Simulation summary

Task: estimate the PBE0-D3(BJ) result for the gas-phase reaction Sc(iPr-amd)3 → Sc(iPr-amd)2 + iPr-amd (iPr-amd: N,N'-diisopropylacetamidinato) (remark: not checked against measurements).
Answer: BDE_298 456.6 kJ mol⁻¹ and reaction entropy at a temperature of 298 K and a pressure of 1 bar 246 J/(mol K)

Q: What does DD-RSH-CAM give for a substitutional W impurity at the Ba site in tetragonal perovskite BaTiO3 (remark: the perfect host is probably unstable at 0 K; this charge state isn't settled)?
A: The shortest W–O separation, defect charge +4 is 1.80 angstrom, the off-center displacement of W (charge state +4) is 1.03 angstrom, the shortest W–O separation, defect charge +3 is 1.77 angstrom, the off-center displacement of W (charge state +3) is 1.07 angstrom, the shortest W–O separation, defect charge +2 is 1.97 angstrom and the off-center displacement of W (charge state +2) is 1.01 angstrom.

Task: estimate the ωB97M-V//ωB97X-D3(BJ) result for WH2⁻ formation by electron attachment to gas-phase W(O)H2 with loss of a neutral oxygen atom (remark: not checked against measurements).
Answer: thermodynamic threshold energy at 0 K 6.80 eV

Task: estimate the r2SCAN meta-GGA result for C dopant in an interstitial position at the Σ5 [001](210) symmetric tilt grain boundary in NiAl of CsCl type (solute coverage of one atom per 0.73 nm²) (remark: not checked against measurements; the host has moments that may be an artifact).
Answer: Rice-Wang embrittlement energy per solute atom, signed negative for embrittlers and positive for cohesion enhancers, solute at its lowest-energy site on either fracture surface -0.68 eV, change in the Griffith work of interfacial separation due to the solute (most stable site on either fracture surface) -0.15 J/m2 and E(solute at its most stable site on either fracture surface) − E(solute on an interstitial site in bulk NiAl) -2.65 eV

Task: estimate the DFT (PBEsol) result for the (11-24)[1-100] symmetric tilt grain boundary in AlB2-type TiB2 (remark: not checked against measurements; a lower structure may exist).
Answer: grain-boundary energy, γ_GB 3.659 J/m2

Task: estimate the DFT (PBEsol) result for a substitutional Br impurity at the N site in w-AlN (q = +2).
Answer: bromine–aluminum distance for the 3 closest aluminum neighbors 2.34 angstrom, Br–Al bond-stretching force constant (3 nearest Al neighbours) 7.2 eV/Å², d(Br–Al) for the 4th nearest Al atom 2.49 angstrom and Br–Al stretching force constant for the 4th nearest Al atom 3.2 eV/Å²

Task: estimate the HSE06-D3(BJ)//r2SCAN+rVV10 result for the reaction La* + NMe3(g) → La(NMe3)* at a top La atom (originally bonded to 9 F) on LaF3(0001) (lateral cell area of 1.33 nm²) (remark: not checked against measurements).
Answer: reaction energy of ligand uptake -1.00 eV

Task: estimate the ωB97M-V/SMD//B3LYP-D4 result for the breaking of the Si-N bond by OH⁻(aq) in SiN_x modeled as the cluster Si(NH2)3-NHSiF3 (3 additional explicit water molecules, 1 M etchant, associative mechanism) (remark: this method missed its lab check).
Answer: Gibbs free energy of association of the separated reactants into the reactant complex at 25 °C 17.2 kJ mol⁻¹, free energy of TS1 (Si–O formation with H transfer) relative to the isolated reactants at 25 °C 68.2 kJ mol⁻¹, ΔG(INT) vs. separated reactants (adduct, 25 °C) 28.8 kJ mol⁻¹, Gibbs free energy of TS2 (Si–N bond cleavage) relative to the separated reactants at 25 °C 50.3 kJ mol⁻¹ and G(product complex) − G(separated reactants) at 25 °C -16.3 kJ mol⁻¹

Task: estimate the DFT-LDA result for scandium-doped Hf0.5Zr0.5O2 in the polar Pca2_1 phase, Sc on 6.25% of cation sites with compensating V_O on 1.56% of O sites (ε_biax = 0%, (111) film, one Hf15Zr15Sc2O63 SQS, monodomain, axes: 1 long, 3 along P (P = 0 in fluorite)) (remark: not checked against measurements).
Answer: elastic constant C44 84 GPa, elastic constant C55 89 GPa and elastic constant C66 125 GPa

Q: What does B2GP-PLYP-D3(BJ)//ωB97X-D3(BJ) give for the gas-phase dissociation CuCl(thf) → Cu(thf) + Cl (thf: tetrahydrofuran) (remark: not checked against measurements)?
A: The bond dissociation energy D_0 is 4.88 eV.

Task: estimate the r2SCAN ΔSCF on r2SCAN+rVV10 geometries result for a Cl atom (in Cl2MoO; bonded to Mo) of reacted MoOCl4 (split into Cl2MoO (on Co) and 2 × Cl (on Co)) on adsorbate-free Co(0001) (at a coverage of 1.19/nm²) (remark: its lab check passed, but had no case like this; other products may be lower).
Answer: Fermi-referenced Cl 2p3/2 XPS binding energy calibrated to a single measured peak 198.21 eV

Task: estimate the HSE06-D3(BJ)//r2SCAN+rVV10 result for the reaction O-H* + SiMe3(OEt) → O-SiMe3* + EtOH (first ligand exchange) on a-SiO2 surface, OH coverage 4.1 nm⁻² (1.45 nm² slab cell) (remark: not checked against measurements; one patch of a glass that a learned potential made).
Answer: adsorption energy before reaction (negative if bound) -1.09 eV, ΔE_rxn from the separated reactants to the separated products -0.56 eV, reaction energy from separated reactants to adsorbed products, before desorption -1.24 eV and desorption energy of the volatile product 0.68 eV

Q: What does TASK on r2SCAN geometries give for Cl-doped β-Ga2O3 (C2/m, 5.56% of O sites substituted, 3.2×10²¹ cm⁻³) (periodic array of neutral dopants, site beside 3 Ga (1 of them tetrahedral), at the undoped r2SCAN lattice, no spin-orbit coupling) (remark: the same calculation in HSE06 missed its lab check)?
A: The increase in the optical gap ΔE_g,opt (undoped host, rigid bands, equal electron density) is 1.821 eV, the optical effective mass m*_opt from rigidly filling the undoped host's conduction band with as many electrons is 0.597 m_0 and the ħω_p (unscreened, undoped host in the RBA, equal electron density) is 2.71 eV.

Task: estimate the DFT (PBEsol) result for rock-salt TaC in Fm-3m (remark: not checked against measurements).
Answer: squared Drude plasma energy 68.8 eV²

Q: What does rev-vdW-DF2//r2SCAN+rVV10 give for the reaction [C2F3O2]* + HfCl4 → Cl* + [C2F3O2]HfCl3* at a full inhibitor layer of CF3COOH (bound by CF3COOH → C2O2F3* + ½ H2; 6.3 per nm²) on clean ruthenium (0001) surface (lateral cell area: 1.57 nm²) (remark: not checked against measurements; a higher saddle may lie on the way; from a constrained structure, not a true saddle)?
A: The E_TS − E(separated reactants) is 2.04 eV and the activation barrier from the adsorbed state is 2.31 eV.

Task: estimate the ωB97M-V//ωB97X-D3(BJ) result for gaseous IrMeCl (name: chloro(methyl)iridium) (remark: not checked against measurements; a ground state's spin is unsure).
Answer: IE_ad 8.63 eV, vertical EA 1.60 eV and vertical detachment energy of the isomerized anion 2.62 eV

Task: estimate the ωB97M-V//ωB97X-D3(BJ) result for gaseous HfOF2 (name: difluorooxohafnium) (remark: not checked against measurements).
Answer: VIE 10.98 eV, IE_ad 10.18 eV, vertical EA 1.80 eV, adiabatic electron affinity EA_ad 1.86 eV and vertical detachment energy (VDE) of the anion 2.01 eV

Task: estimate the HISS result for an O vacancy with added F near the interface of amorphous Al2O3 on amorphous In3GaZn2O8 (2.6 Å into the amorphous In3GaZn2O8 from interface 1) (remark: one site in one model; not checked against measurements).
Answer: dissociation energy for release of a free F atom, defect charge q = +1 in both initial and final states 5.30 eV and energy gain on capture of a free F atom (positive if bound), Fermi level at the a-In3GaZn2O8 conduction band minimum 4.73 eV

Q: What does scalar-relativistic MP2 give for an isolated pair of neutral C and Ti atoms (lowest electronic state found, relative to the separate atoms) (remark: not checked against measurements)?
A: The E_int at R = 0.8 Å is 58.82 eV, the E_int at R = 0.9 Å is 31.75 eV, the E_int at R = 1 Å is 15.95 eV, the E_int at R = 1.1 Å is 6.769 eV, the E_int at R = 1.2 Å is 1.438 eV and the E_int at R = 1.3 Å is -1.712 eV.

Q: What does r2SCAN + a Boltzmann size-effect model give for Al3Ir in P63/mmc ((10-10) single crystal, in-plane transport perpendicular to [-12-10], fully diffuse surface scattering (p = 0)) (remark: not checked against measurements; its bulk resistivity comes from a calculation that missed its lab check; the lattice has imaginary phonons at 295 K in one or more functionals)?
A: The ρ(295 K) of a square wire, w = h = 5 nm is 95.6 uOhm cm, the ρ(295 K) of a square wire, w = h = 10 nm is 69.9 uOhm cm and the ρ(295 K) of a square wire, w = h = 20 nm is 53.0 uOhm cm.

Task: estimate the ωB97M-V//r2SCAN+rVV10 result for the reaction Ge-H* + GeH4 → Ge-GeH3* + H2 on H-terminated Ge(100)-(2×1), one H per surface dimer atom (lateral cell area: 1.28 nm²) (remark: not checked against measurements; other bonds change too).
Answer: E(adsorbed products) − E(separated reactants) -0.43 eV, ΔE_rxn (separated reactants → separated products) -0.39 eV and ΔE_des (gaseous product) 0.05 eV

Q: What does CCSD(T)//ωB97X-D3(BJ) give for the process TaO2H(g) + e⁻ → TaO2(g) + H⁺(g) + 2e⁻ (remark: not checked against measurements)?
A: The thermodynamic threshold energy at 0 K is 16.63 eV.

Q: What does r2SCAN on r2SCAN+rVV10 geometries give for one HF molecule in organosilicate glass (SiCOH) with CH3/Si = 1 (Si22C22O33H66 model) (at the bottleneck in one periodic cell, closest contact 2.02 Å between H of the gas and H of the glass, opening centred 1.89 Å from the nearest atom of the undisturbed structure) (remark: not checked against measurements; the glass is a bond-switching model; a lower path may be missing; the top is approximate, as no saddle converged)?
A: The bottleneck energy of the easiest permeation path through the glass, relative to the permeant in vacuum is -0.06 eV and the diffusion energy barrier ΔE_diff (top of the easiest pathway through the glass, with the lowest-energy site as zero) is 0.38 eV.

Task: estimate the r2SCAN on r2SCAN+rVV10 geometries result for a surface Co atom (bonded to 7 Si, and to Mg of the adsorbate; 0.6 Å below the adsorbate-free surface's top heavy atom) beside intact adsorbed MgCp2 on clean CoSi2(111) surface with Si–Co–Si trilayer termination (at a coverage of 0.91/nm²) (remark: partly dissociated, with a bond stretched by over 18%).
Answer: ground-state Bader charge of Co -1.30 e and net Bader charge of the core-ionized cobalt atom, core-hole charge included -1.00 e

Task: estimate the binary-encounter-Bethe (BEB) theory on Hartree-Fock orbitals with an ωB97M-V threshold result for gaseous NiHF (name: fluorohydridonickel) (remark: not checked against measurements; its ionization threshold is unsure; Hartree-Fock's electronic state may differ from DFT's).
Answer: ⟨σ_ion v⟩ for Maxwellian electrons at kT_e = 2 eV 4.2e-17 m³/s, ⟨σ_ion v⟩ for Maxwellian electrons at kT_e = 3 eV 4.6e-16 m³/s, ⟨σ_ion v⟩ for Maxwellian electrons at kT_e = 5 eV 3.8e-15 m³/s and ⟨σ_ion v⟩ for Maxwellian electrons at kT_e = 10 eV 2.3e-14 m³/s

Task: estimate the transition-state theory on r2SCAN+rVV10 result for the reaction Et2S2 → C2H5S* + C2H5S* (Et2S2 = diethyl disulfide) on clean molybdenum (110) surface (1.12 nm² periodic slab, gas held at 10 Pa) (remark: this method missed its lab check on sticking probabilities; an upper limit; no saddle was found).
Answer: log10 of the site-normalized net reaction rate in s⁻¹ at 150 °C, with competing channels neglected 4.4, log10 of the site-normalized net reaction rate in s⁻¹ at 250 °C, with competing channels neglected 4.3, log10 of the site-normalized net reaction rate in s⁻¹ at 350 °C, with competing channels neglected 4.3 and log10 of the site-normalized net reaction rate in s⁻¹ at 450 °C, with competing channels neglected 4.2

Q: What does RPBE at r2SCAN's lattice give for Al on Si's site next to interstitial C in 4H-SiC in P63mc (4H polytype, charge 0, Cs symmetry, local vibrational mode: the 2nd highest of 2, in a phonon gap) (remark: its lab check passed, but had no case like this)?
A: The harmonic vibrational frequency is 708 1/cm.

Q: What does PBE0-D3(BJ)//ωB97X-D3(BJ) give for the gas-phase electron–SiBr4 collision process yielding the SiBr3⁺ fragment ion, a neutral Br atom and 2 free electrons (remark: not checked against measurements)?
A: The thermodynamic threshold energy at 0 K is 11.36 eV.

Q: What does HISS + transition-state theory with a kT/h prefactor give for an O vacancy near the interface of amorphous SiO2 on amorphous InGaZnO4 (0.1 Å into the amorphous SiO2 from interface 2, total charge +1, reaction: H in the O vacancy → the vacancy + H on a nearby anion) (remark: one path at one site in one model; may include a change elsewhere in the stack; not checked against measurements)?
A: The log10 k_f (k_f in s⁻¹, ZPE-corrected) at 125 °C is -13.1, the log10 k_f (k_f in s⁻¹, ZPE-corrected) at 400 °C is -2.2, the base-10 logarithm of the reverse rate constant (s⁻¹) including zero-point energy at 125 °C is -2.5 and the base-10 logarithm of the reverse rate constant (s⁻¹) including zero-point energy at 400 °C is 4.1.

Task: estimate the r2SCAN meta-GGA result for MoPt2Si3 in Pmc21 (geometry optimized at the r²SCAN level, axis convention a < c < b).
Answer: average Fermi velocity 6.61 ×10⁵ m/s

Q: What does harmonic transition-state theory on RPBE//rev-vdW-DF2 give for the reaction Rh(CH3C(O)CHC(CH2)O)(cod)* → Rh(cod)* + CH3C(O)CHC(CH2)O* on Rh(111) (cod: 1,5-cyclooctadiene)?
A: The log10(k_f/s⁻¹) at 200 °C is 13.0, the log10(k_f/s⁻¹) at 300 °C is 13.1, the log10(k_f/s⁻¹) at 400 °C is 13.1 and the log10(k_rev/s⁻¹) at 300 °C, per site at unit coverages is 7.2.

Task: estimate the RPBE//rev-vdW-DF2 result for CH2CHCCH adsorbed on Si-terminated IrSi(011) (axes b < a < c) (remark: the same calculation in rev-vdW-DF2 missed its lab check on binding energies).
Answer: Gibbs adsorption energy within the harmonic approximation at 200 °C and 10 Pa -0.14 eV, Gibbs adsorption energy within the harmonic approximation at 300 °C and 10 Pa 0.17 eV and Gibbs adsorption energy within the harmonic approximation at 400 °C and 10 Pa 0.48 eV